Computed values

[G0W0@r2SCAN + r2SCAN relaxation energies] orthorhombic hafnium dioxide (space group #29), N incorporated on the O sublattice (N_O), at the 4a Wyckoff position with 3 Hf + 1 O neighbours, average distance 2.21 Å (remark: a charge may not be stable; an unsure finite-size correction; the carriers may be the host's own; the host's gap may be too narrow; not converged with the cell's size; not checked against measurements): charge-state transition level (+5/+4) referenced to the VBM = 0.09 eV
[B2GP-PLYP-D3(BJ)//ωB97X-D3(BJ)] the gas-phase dissociative ionization e⁻ + Sn(SH)4 → Sn(SH)3 + SH⁺ + 2 e⁻ (remark: not checked against measurements): thermodynamic threshold energy at 0 K = 13.13 eV
[r2SCAN+rVV10] HfO2 (polar orthorhombic Pca2₁) doped with Sr on 6.25% of the cation sublattice and charge-balanced by vacancies on 3.12% of O sites, single-domain (001) epitaxial film at -2% in-plane biaxial strain, single Hf30Sr2O62 SQS, 1 ∥ long axis, 3 ∥ polarization defined relative to the fluorite phase (remark: not checked against measurements): stiffness coefficient C11 = 420 GPa, stiffness coefficient C22 = 351 GPa, stiffness coefficient C33 = 389 GPa, stiffness coefficient C23 = 134 GPa, stiffness coefficient C13 = 137 GPa, stiffness coefficient C12 = 178 GPa
[r2SCAN ΔSCF] a-InGaZnO4, Zn atom (with a share of the trapped electrons; neighbours O at 1.97, 2.02 and 2.07 Å; nearest metal Zn at 2.38 Å; 2.65 Å from the defect) at interstitial H (charge -1; as a hydroxyl; nearest metals Zn at 2.5 Å, Ga at 2.7 Å, Zn at 2.7 Å, In at 2.8 Å and Zn at 2.8 Å) (remark: not checked against measurements; a learned potential made the glass; metals trap two of the electrons, and in HSE06 such forms are almost never as stable as charge +1; includes a lasting rearrangement of the glass; without the cell's charged background, about 0.2 eV higher per unit of positive charge): Zn 2p core-level shift (CLS) from the mean Zn binding energy in the pristine film = 0.18 eV
[DFT (PBEsol)] antipolar Pbca-ZrO2 with 12.5% of the host cations replaced by cerium, zero external stress, random alloy modelled by one Zr28Ce4O64 SQS (remark: not checked against measurements): energy difference from the polar Pca2_1 phase, E − E(Pca2_1) = -1.9 meV per formula unit
[HISS] β-trisilicon tetranitride (space group #176), C incorporated on the N sublattice (C_N), N site, CN = 3 (Si), d_avg = 1.73 Å, M = 0 μB (q = +1), 1 μB (q = 0) (remark: one vibration describes it poorly; such barriers missed their lab check, and real ones can be far lower): classical activation energy for electron capture at charge +1, from the CC diagram = 0.56 eV, classical hole capture barrier at charge 0 from the configuration coordinate diagram = 0.00 eV
[HSE06 on r2SCAN geometries] amorphous oxide with a metal composition of In:Ga:Zn = 3:2:1, O vacancy (charge +1; the missing O was bonded to 3 In and 1 Ga; nearest metals In at 1.6 Å, Ga at 2.0 Å, In at 2.5 Å, In at 2.7 Å and Zn at 3.3 Å) (remark: not checked against measurements; a learned potential made the glass; it may ionize in a larger cell; this form is never the stable one in HSE06): second-moment width √M2 of the full In, Ga and H ESR hyperfine envelope = 351.6 mT, rms width of the whole ESR spectrum from In, Ga and H hyperfine coupling with the dominant nucleus omitted = 85.7 mT, unpaired-spin participation ratio relative to the cell size (about 170 atoms) = 0.106
[PBEsol ΔSCF on r2SCAN+rVV10 geometries] clean Ir(111), Cl atom (bonded to 3 Ir of the surface) of reacted ClF3 (split into Cl (on Ir) and 3 × F (on Ir)), θ = 0.98 nm⁻² (remark: its lab check passed, but had no case like this; other products may be lower): Cl 2p3/2 XPS peak position on a Fermi-referenced binding-energy scale calibrated with one measured line = 198.91 eV